Calculated properties

Calculations on the orthorhombic V₃GaN(0 1 0) surface (Cmcm, No. 63) (Ga termination above 2 V) with r2SCAN yield an outward relaxation of surface Ga atoms relative to the slab center of -0.01 Å.

Calculations on the tetragonal Nb₄FeP(0 0 1) surface (P4/mcc, No. 124) (a half layer of FeP termination above 4 Nb) with r2SCAN yield an outward relaxation of surface Fe atoms relative to the slab center of 0.02 Å and an outward relaxation of surface P atoms relative to the slab center of -0.12 Å.

With r2SCAN, we obtain for the (105) surface of Li2TaO3 (Immm) (ending in Li over O) an outward relaxation of surface Li atoms relative to the slab center of -0.29 Å.

Calculations on the orthorhombic La₂BiCuS₅(0 0 1) surface (Pnma, No. 62) (Cu termination above S) with r2SCAN yield an outward relaxation of surface Cu atoms relative to the slab center of -0.70 Å.

Calculations on the tetragonal BaPdAuIn₂(1 0 1) surface (P4/nmm, No. 129) (Ba termination above PdIn) with r2SCAN yield an outward relaxation of surface Ba atoms relative to the slab center of -0.28 Å.

Calculations on the rhombohedral Ba₃V₂Se₈(0001) surface (R3̄m, No. 166) (Ba termination above 3 Se) with r2SCAN+rVV10 yield an outward relaxation of surface Ba atoms relative to the slab center of -0.15 Å.

Calculations on the monoclinic SrTaF₇(0 1 0) surface (P2₁/m, No. 11) (F termination above F and SrTaF₃) with r2SCAN yield an outward relaxation of surface F atoms relative to the slab center of 0.14 Å.

With r2SCAN, we obtain for the tetragonal CaRh₂P₂(1 0 1) surface (I4/mmm, No. 139) (P termination above Rh) an outward relaxation of surface P atoms relative to the slab center of 0.04 Å.

Calculations on the high-barium disilicate(1 0 0) surface (a half layer of O termination above a half layer of SiO, a half layer of SiO, a half layer of O and O) with r2SCAN yield an outward relaxation of surface O atoms relative to the slab center of -0.70 Å.

With r2SCAN, we obtain for the A-type yttria(011̄1) surface (O termination above Y) an outward relaxation of surface O atoms relative to the slab center of 0.00 Å.

Calculations on the (100) surface of NdOs4B4 (P42/n) (ending in B over B and Os) with r2SCAN yield an outward relaxation of surface B atoms relative to the slab center of -0.34 Å.

With r2SCAN+rVV10, we obtain for the triclinic Sm(IO₃)₃·2H₂O(0 1 0) surface (P1̄, No. 2) (a half layer of O termination above a half layer of H, O, 2 H, a half layer of O and IO) an outward relaxation of surface O atoms relative to the slab center of 0.14 Å.

Calculations on the (011) surface of Ba2SnS3F2 (Pnma) (ending in Ba over S) with r2SCAN yield an outward relaxation of surface Ba atoms relative to the slab center of -0.31 Å.

With r2SCAN, we obtain for the orthorhombic CsZn₂HP₂O₈(1 1 0) surface (Cmce, No. 64) (O (out of PO) termination above O, P (out of PO) and O) an outward relaxation of surface O atoms relative to the slab center of -0.76 Å.

With r2SCAN, we obtain for the CsCl-type YRh(1 0 0) surface (a half layer of Y termination above Rh) an outward relaxation of surface Y atoms relative to the slab center of -0.26 Å.

With r2SCAN+U, we obtain for the orthoferrite YFeO₃(1 2 1) surface (O termination above 2 O, O and O) an outward relaxation of surface O atoms relative to the slab center of -0.13 Å.

With r2SCAN, we obtain for the hexagonal chromium dinitride(101̄2) surface (P6₃/mmc, No. 194) (CrN₂ termination above CrN₂) an outward relaxation of surface Cr atoms relative to the slab center of -0.16 Å and an outward relaxation of surface N atoms relative to the slab center of -0.06 Å.

With r2SCAN+rVV10, we obtain for the rhombohedral Ca₄MgSe₅(101̄7) surface (R3̄m, No. 166) (a half layer of Mg termination above Se) an outward relaxation of surface Mg atoms relative to the slab center of -0.70 Å.

With r2SCAN+U, we obtain for the cubic Rb₂KFeF₆(1 0 0) surface (Fm3̄m, No. 225) (a half layer of Rb termination above F) an outward relaxation of surface Rb atoms relative to the slab center of -0.46 Å.

With r2SCAN, we obtain for the (111) surface of YbSe2 (P4/nmm) (ending in Yb over Se) an outward relaxation of surface Yb atoms relative to the slab center of -0.27 Å.

Calculations on the orthorhombic BaAl₂Si₃O₄N₄(1 3 0) surface (Cmc2₁, No. 36) (AlON₂ termination above Si) with r2SCAN yield an outward relaxation of surface O atoms relative to the slab center of -0.11 Å and an outward relaxation of surface Al atoms relative to the slab center of -0.36 Å.

With r2SCAN, we obtain for the orthorhombic gadolinium pyrosilicate(2 1 0) surface (Pnma, No. 62) (O termination above O) an outward relaxation of surface O atoms relative to the slab center of -0.15 Å.

With r2SCAN, we obtain for the orthorhombic Y₂RuIrGa(1 1 0) surface (Imm2, No. 44) (a half layer of Ga termination above Y) an outward relaxation of surface Ga atoms relative to the slab center of -0.19 Å.

With r2SCAN+U, we obtain for the (01-1) surface of Fe2B2O5 (P-1) (ending in O over Fe) an outward relaxation of surface O atoms relative to the slab center of -0.12 Å.

With r2SCAN, we obtain for the orthorhombic barium pentafluoroaluminate(1 0 0) surface (P2₁2₁2₁, No. 19) (F termination above F, F and F) an outward relaxation of surface F atoms relative to the slab center of -0.16 Å.

With r2SCAN+U+rVV10, we obtain for the triclinic CoAuF₆(2̄ 1 2) surface (P1̄, No. 2) (a half layer of F termination above a half layer of F and F) an outward relaxation of surface F atoms relative to the slab center of 0.09 Å.

Calculations on the orthorhombic Sc₂Nb₃Ge₄(1 0 0) surface (Pnma, No. 62) (2 Sc termination above Ge) with r2SCAN yield an outward relaxation of surface Sc atoms relative to the slab center of -0.25 Å.

With r2SCAN, we obtain for the (100) surface of SrPt2 (Fd-3m) (ending in half a plane of Sr over 2 Pt) an outward relaxation of surface Sr atoms relative to the slab center of -0.06 Å.

Calculations on the orthorhombic RuSb(0 0 1) surface (Pnma, No. 62) (Sb termination above Ru) with r2SCAN yield an outward relaxation of surface Sb atoms relative to the slab center of -0.10 Å.

Calculations on the rhombohedral Ba₂LaSbO₆(112̄0) surface (R3̄, No. 148) (a half layer of O termination above O) with r2SCAN yield an outward relaxation of surface O atoms relative to the slab center of -0.50 Å.

Calculations on the orthorhombic CaNi₅Si₂(0 1 1) surface (Immm, No. 71) (a half layer of Ca termination above Ni) with r2SCAN yield an outward relaxation of surface Ca atoms relative to the slab center of -0.20 Å.

With r2SCAN, we obtain for the orthorhombic ZnAlON(0 1 0) surface (Pmc2₁, No. 26) (O termination above Al) an outward relaxation of surface O atoms relative to the slab center of -0.12 Å.